First-principles data

strontium tin antimonide (Sr₃Sn₄Sb) (I4/mcm, no. 140), neutral antimony-on-tin antisite defect (Sb_Sn), cell size N_atoms = 32; HSE06; density of states within about 0.4 eV of the Fermi level 0.386 states/eV per atom
barium iridium oxide (Ba₈IrO₂) (P1̄, no. 2), neutral barium vacancy (V_Ba) (4-fold site), cell size N_atoms = 33; HSE06; density of states within about 0.4 eV of the Fermi level 0.702 states/eV per atom
In₂PAs (P4/mmm, no. 123), antimony-for-arsenic substitution (Sb_As), 1 in every 8 substituted; PBEsol; density of states within about 0.4 eV of the Fermi level 0.531 states/eV per atom
Ti-Pd compound Ti₃Pd₅ (P4/mmm, no. 123); PBEsol; density of states within about 0.4 eV of the Fermi level 0.768 states/eV per atom